Compound & Symmetry & System & Functional & Remark & Result \\
\hline
Ir_i in a-SiOCN:H (11% H) & - & charge 0, mean over cells & r2SCAN & the glass is a bond-switching model & Bader charge of Ir at the start of migration -0.61 e; N↑ − N↓ in the initial state of migration 1 Bohr magnetons; nearest-neighbor distance of Ir in the initial state of migration 1.85 Å; lattice strain energy of the amorphous network before the migration jump 4.39 eV \\
Ir(111), with a quarter layer of O in fcc hollows (2×2) & - & surface Ir atom (bonded to 9 Ir, and to O of the adsorbate; 1.2 Å below the adsorbate-free surface's top heavy atom) beside intact adsorbed SiMe3(OH), coverage 0.98 per nm² & r²SCAN on r²SCAN+rVV10 geometries & - & ground-state QTAIM charge of Ir 0.14 e; atoms-in-molecules (AIM) charge on Ir with the core vacancy present and its charge counted -0.03 e \\
tantalum disilicide & P6$_2$22, no. 180 & Ir diffusion via vacancies, on Si's site, paired with a vacancy of Si & r2SCAN & - & QTAIM (Bader) net atomic charge of Ir at the saddle point -1.53 e; μ(Ir) at the transition state 0 Bohr magnetons; defect relaxation volume in the saddle-point configuration 5.7 Å³; shortest Ir–Si separation in the transition-state geometry 2.41 Å; shortest Ir–Ta separation in the transition-state geometry 2.66 Å \\